First-principles data

B-doped W Σ11(113) GB (interstitial site 1) by PET-MAD (a learned potential) => per-defect segregation energy -3.59 eV, grain-boundary free volume 0.367 Å
(11-22) grain boundary in ruthenium doped interstitially with sulfur at position 1 by PET-MAD (a learned potential) => per-defect segregation energy -0.38 eV, grain boundary energy per unit area 0.278 J m⁻², grain-boundary free volume 0.527 Å
(20-21) grain boundary in ruthenium where O occupies void 1 and C occupies void 3 by PET-MAD (a learned potential) => per-defect segregation energy -1.19 eV, grain-boundary free volume 0.556 Å
Σ5(310) GB in Ir with interstitial C at site 1 by r2SCAN (our DFT code, relaxing) => per-defect segregation energy -1.56 eV, grain boundary energy per unit area 0.641 J m⁻², grain-boundary free volume 0.578 Å
a Σ3 twist (110) grain boundary in Cu with S for its roomy atom by r2SCAN (our DFT code, relaxing) => per-defect segregation energy -0.613 eV, grain-boundary free volume 0.864 Å
a Σ17(410) grain boundary in Mo, second form, with its tight atom taken out by PET-MAD (a learned potential) => per-defect segregation energy -3.19 eV, grain boundary energy per unit area 1.86 J m⁻², grain-boundary free volume 0.196 Å
C-doped Mo Σ11(113) GB (interstitial site 3) by r²SCAN => per-defect segregation energy -1.61 eV, grain boundary energy per unit area 1.26 J m⁻², grain-boundary free volume 0.518 Å, GB resistance-area product (RA) 0.9864 fΩ m²
(11-24) GB in Ru missing one atom each at its spacious site and its tight site by PET-MAD (a learned potential) => per-defect segregation energy -1.65 eV, grain boundary energy per unit area 2.30 J m⁻², grain-boundary free volume 0.353 Å
a (10-14) grain boundary in Ru with C for its tight atom by PET-MAD (a learned potential) => per-defect segregation energy -0.782 eV, grain boundary energy per unit area 1.09 J m⁻², grain-boundary free volume 0.338 Å
Cu Σ9(221) grain boundary with a vacancy at the loose site by PET-MAD (a learned potential) => per-defect segregation energy -1.14 eV, grain-boundary free volume 0.326 Å
Σ17(410) grain boundary in Mo with O in hole 1 and O in hole 2 and O for its roomy atom by r2SCAN (our DFT code, relaxing) => per-defect segregation energy -2.20 eV, grain-boundary free volume 1.00 Å, GB resistance-area product (RA) 1.427 fΩ m²
a Σ5(310) grain boundary in Co with S in hole 1 and B in hole 3 by PET-OMATPES (a learned potential) => per-defect segregation energy -2.09 eV, grain boundary energy per unit area -1.98 J m⁻², grain-boundary free volume 0.872 Å
Ru (31-40) GB with S_i (site 1) + O_Ru (loose site) by PET-MAD (a learned potential) => per-defect segregation energy -0.564 eV, grain boundary energy per unit area 1.12 J m⁻², grain-boundary free volume 0.878 Å
Σ5(310) grain boundary in W with Cl at interstitial site 1 and substitutional S at the loose site (2-fold supercell) by PET-MAD (a learned potential) => per-defect segregation energy -2.38 eV, grain-boundary free volume 1.16 Å
a Σ27(115) grain boundary in Cu with O in hole 1 and O in hole 3 by PET-MAD (a learned potential) => per-defect segregation energy -0.913 eV, grain boundary energy per unit area -0.985 J m⁻², grain-boundary free volume 0.754 Å
Σ11(113) grain boundary in Ir with H in hole 2 and F for its roomy atom and B for its tight atom, in a 2-fold cell by PET-MAD (a learned potential) => per-defect segregation energy -0.62 eV, grain boundary energy per unit area -0.761 J m⁻², grain-boundary free volume 1.33 Å
Σ27(115) cobalt grain boundary with silicon replacing the host atom at the crowded site by PET-OMATPES (a learned potential) => per-defect segregation energy -0.409 eV, grain boundary energy per unit area 0.8 J m⁻², grain-boundary free volume 0.745 Å
Σ11(113) boundary in Ir with one N interstitial (site 1) per 2-fold supercell by r2SCAN (VASP, on a learned potential's structure, coarse mesh) => per-defect segregation energy 0.311 eV, grain boundary energy per unit area 0.83 J m⁻²
second structure of the Σ13(320) grain boundary in Mo with substitutional S at both the loose site and the tight site by PET-MAD (a learned potential) => per-defect segregation energy -2.08 eV, grain boundary energy per unit area 0.0965 J m⁻², grain-boundary free volume 0.852 Å
Σ5(210) GB in Ir with Si substituted at the compressed site by PET-MAD (a learned potential) => per-defect segregation energy -0.178 eV, grain boundary energy per unit area 1.23 J m⁻², grain-boundary free volume 1.02 Å
Σ3(112) grain boundary in copper with carbon segregated to interstitial site 1, in a 4-fold cell by PET-MAD (a learned potential) => per-defect segregation energy -0.615 eV, grain boundary energy per unit area 0.497 J m⁻², grain-boundary free volume 0.192 Å
Σ9(221) Ir GB interstitially co-doped with P (position 1) and S (position 2) by PET-MAD (a learned potential) => per-defect segregation energy -1.65 eV, grain-boundary free volume 1.80 Å
a (10-13) grain boundary in Ru, second form, with S in hole 1 and C for its tight atom by PET-MAD (a learned potential) => per-defect segregation energy -0.735 eV, grain-boundary free volume 0.921 Å
Σ3(112) W GB with H inserted in cavity 1 by PET-MAD (a learned potential) => per-defect segregation energy -0.593 eV, grain boundary energy per unit area -0.0416 J m⁻², grain-boundary free volume 0.180 Å
a (10-15) grain boundary in Ru with O in hole 1 by PET-MAD (a learned potential) => per-defect segregation energy -1.84 eV, grain boundary energy per unit area 0.781 J m⁻², grain-boundary free volume 0.427 Å
Σ3(111) grain boundary in Ir with H at interstitial site 1 and substitutional C at the tight site by PET-MAD (a learned potential) => per-defect segregation energy -0.533 eV, grain boundary energy per unit area -2.60 J m⁻², grain-boundary free volume 1.39 Å
a Σ11(113) grain boundary in Rh with H in hole 1, in a 2-fold cell by r2SCAN (VASP, on a learned potential's structure, mesh ang: 32) => per-defect segregation energy -0.164 eV, grain boundary energy per unit area 0.39 J m⁻²
a Σ3(112) grain boundary in W with P in hole 1 and H in hole 3 by PET-MAD (a learned potential) => per-defect segregation energy -0.979 eV, grain-boundary free volume 1.28 Å
a Σ5(210) grain boundary in Cu with C in hole 2 and S for its roomy atom by r2SCAN (our DFT code, relaxing) => per-defect segregation energy -0.389 eV, grain boundary energy per unit area 0.131 J m⁻², grain-boundary free volume 2.03 Å, GB resistance-area product (RA) 0.8332 fΩ m²
a Σ11(113) grain boundary in Rh with B in hole 1 and B in hole 2 by PET-MAD (a learned potential) => per-defect segregation energy -0.507 eV, grain boundary energy per unit area -0.926 J m⁻², grain-boundary free volume 1.06 Å
Σ13(510) Mo grain boundary with S at interstitial site 1 and substitutional O at the tight site by r²SCAN => per-defect segregation energy -2.23 eV, grain-boundary free volume 1.05 Å, GB resistance-area product (RA) 1.516 fΩ m²
C-doped W Σ17(410) grain boundary (interstitial site 1) by PET-MAD (a learned potential) => per-defect segregation energy -2.58 eV, grain-boundary free volume 0.333 Å